DFT results

When HfBi2CaO6 [R3] is calculated with mBJ, the electron effective mass m* is 0.86 m_0.

When C2H10BN [P21/c] (at 1.5 GPa) is calculated with PBEsol+D3(BJ), the electron effective mass m* is 1.96 m_0.

When C10H6F6N2O2 [P-1] is calculated with r2SCAN+D4 (remark: doubtful), the electron effective mass m* is 2.38 m_0.

We ran HSE06 on SnAl2MgO6 [R3] and found that its electron effective mass m* is 0.39 m_0.

When C18H12N2O2 [C2] is calculated with rVV10, the electron effective mass m* is 3.56 m_0.

We ran PBEsol on Sn3ZnPb2S6 [C2/m] (same cell size and shape as Pb2CdSn3S6) (remark: doubtful: the gap is so narrow that the bands may be inverted) and found that its electron effective mass m* is 0.19 m_0.

We ran r2SCAN+D3(BJ) on O [C2/m] (remark: doubtful) and found that its electron effective mass m* is 1.46 m_0.

When SnAl2SrO6 [R32] is calculated with r2SCAN, the electron effective mass m* is 0.32 m_0.

We ran PBEsol on Bi2Sr2O7 [C2/m] (same cell size and shape as Ba2Bi2O7) and found that its electron effective mass m* is 0.44 m_0.

When Bi4Ir4TeS3 [R3] is calculated with PBEsol, the electron effective mass m* is 0.37 m_0.

We ran r2SCAN on Mg2Zn2S3Te [R3m] and found that its electron effective mass m* is 0.21 m_0.

We ran r2SCAN on LuLaO3 [Imma] and found that its electron effective mass m* is 0.98 m_0.